Simulation summary

At the PBEsol level, a neutral Co antisite on the Fe site (Co_Fe) in CsCl-type CoFe (32-atom cell, Co-rich) shows a formation energy E_f of 0.25 eV.